Computed values

Compound	Case	Theory	Remark	Result
a-InGaZnO<sub>4</sub>	O atom (bonded to 1 In and 3 Zn; 3.00 Å from the defect) at an O vacancy holding two H (charge 0; as two H on metals; the missing O was bonded to 1 Ga and 3 Zn; nearest metals Zn at 1.7 Å, Zn at 1.9 Å, Zn at 2.5 Å, Ga at 3.1 Å and In at 3.4 Å)	LAK on r2SCAN geometries	such values missed their lab check; a learned potential made the glass	C_Q(¹⁷O) -1.92 MHz
amorphous indium gallium zinc oxide with an atomic ratio of In:Ga:Zn = 2:1:2	O atom (bonded to 1 In, 2 Ga and 1 Zn; 3.73 Å from the defect) at interstitial H (charge +1; as a hydroxyl; nearest metals Ga at 2.3 Å, Zn at 2.4 Å, Ga at 2.5 Å, Ga at 2.9 Å and In at 3.3 Å)	LAK on r2SCAN geometries	such values missed their lab check; a learned potential made the glass; includes a lasting rearrangement of the glass	C_Q(¹⁷O) 3.03 MHz
a-In-Zn-O (cation ratio In:Zn = 1:1)	O atom (bonded to 4 In at 2.16 to 2.35 Å), sample 4, generated by quenching, no defect introduced	HSE06 on r2SCAN geometries	such values missed their lab check; a learned potential made the glass	C_Q(¹⁷O) 1.87 MHz
a-In-Zn-O (cation ratio In:Zn = 1:3)	O atom (bonded to 1 In and 3 Zn at 1.97 to 2.24 Å), sample 4, generated by quenching, no defect introduced	LAK on r2SCAN geometries	such values missed their lab check; a learned potential made the glass	C_Q(¹⁷O) 2.28 MHz
amorphous indium gallium zinc oxide with an atomic ratio of In:Ga:Zn = 1:3:6	O atom (bonded to 1 In, 1 Ga and 1 Zn; 3.16 Å from the defect) at an O vacancy (charge 0; the missing O was bonded to 4 Zn; nearest metals Zn at 1.6 Å, Zn at 1.7 Å, Zn at 1.8 Å, Zn at 1.9 Å and Zn at 2.7 Å)	HSE06 on r2SCAN geometries	such values missed their lab check; a learned potential made the glass	C_Q(¹⁷O) 4.03 MHz
amorphous indium gallium zinc oxide with an atomic ratio of In:Ga:Zn = 5:1:3	O atom (bonded to 4 In at 2.11 to 2.38 Å), sample 2, generated by quenching, no defect introduced	HSE06 on r2SCAN geometries	such values missed their lab check; a learned potential made the glass	C_Q(¹⁷O) 3.28 MHz
amorphous indium gallium zinc oxide with an atomic ratio of In:Ga:Zn = 4:1:1	O atom (neighbours In at 2.08 Å (which has 5 O), In at 2.10 Å (5 O), In at 2.13 Å (6 O); 2.52 Å from the defect) at an O vacancy holding one H (charge +1; as H on metal; the missing O was bonded to 3 In and 1 Zn; nearest metals In at 2.0 Å, In at 2.2 Å, Zn at 2.3 Å, In at 2.4 Å and Zn at 3.2 Å)	r2SCAN	such values missed their lab check; a learned potential made the glass	C_Q(¹⁷O) 2.67 MHz; asymmetry η<sub>Q</sub> of the quadrupole coupling tensor 0.62
amorphous Ga-Zn oxide (Ga:Zn = 1:2)	O atom (neighbours Ga at 1.85 Å (which has 4 O), Zn at 2.02 Å (4 O), Zn at 2.03 Å (4 O), Zn at 2.20 Å (4 O); 2.89 Å from the defect) at an O vacancy (charge 0; the missing O was bonded to 2 Ga and 1 Zn; nearest metals Ga at 1.5 Å, Ga at 1.6 Å, Zn at 2.0 Å, Zn at 2.7 Å and Zn at 3.6 Å)	HSE06 on r2SCAN geometries	such values missed their lab check; a learned potential made the glass	C_Q(¹⁷O) 3.76 MHz; asymmetry η<sub>Q</sub> of the quadrupole coupling tensor 0.20
a-In-Ga-O (cation ratio In:Ga = 1:5)	O atom (bonded to 3 Ga; 2.91 Å from the defect) at interstitial H (charge -1; as a hydroxyl; nearest metals Ga at 2.4 Å, Ga at 2.7 Å, In at 2.7 Å, Ga at 2.9 Å and Ga at 3.6 Å)	r2SCAN	such values missed their lab check; a learned potential made the glass; metals trap two of the electrons, and in HSE06 such forms are almost never as stable as charge +1; includes a lasting rearrangement of the glass	C_Q(¹⁷O) 4.64 MHz; asymmetry η<sub>Q</sub> of the quadrupole coupling tensor 0.10
a-In<sub>2</sub>O<sub>3</sub>	O atom (bonded to 4 In; 3.40 Å from the defect) at interstitial H (charge +1; as a hydroxyl; nearest metals In at 2.6 Å, In at 2.6 Å, In at 2.8 Å, In at 2.8 Å and In at 3.5 Å)	HSE06 on r2SCAN geometries	such values missed their lab check; a learned potential made the glass	C_Q(¹⁷O) -2.36 MHz
amorphous indium gallium zinc oxide with an atomic ratio of In:Ga:Zn = 2:2:1	O atom (bonded to 1 In and 2 Ga; 3.85 Å from the defect) at interstitial H (charge +1; as a hydroxyl; nearest metals Zn at 2.5 Å, Zn at 2.7 Å, Ga at 2.8 Å, In at 2.8 Å and In at 2.9 Å)	LAK on r2SCAN geometries	such values missed their lab check; a learned potential made the glass	C_Q(¹⁷O) 4.75 MHz
a-In-Zn-O (cation ratio In:Zn = 1:5)	O atom (bonded to 2 In and 2 Zn; 3.23 Å from the defect) at interstitial H (charge -1; as H on metal; nearest metals Zn at 1.7 Å, Zn at 1.7 Å, In at 2.7 Å, In at 3.0 Å and Zn at 3.0 Å)	r2SCAN	such values missed their lab check; a learned potential made the glass; usually not the lowest form at this charge	C_Q(¹⁷O) -2.31 MHz; asymmetry η<sub>Q</sub> of the quadrupole coupling tensor 0.53
amorphous indium gallium zinc oxide with an atomic ratio of In:Ga:Zn = 10:1:1	O atom (bonded to 3 In at 2.00 to 2.15 Å), sample 1, generated by quenching, no defect introduced	HSE06 on r2SCAN geometries	such values missed their lab check; a learned potential made the glass	C_Q(¹⁷O) 5.29 MHz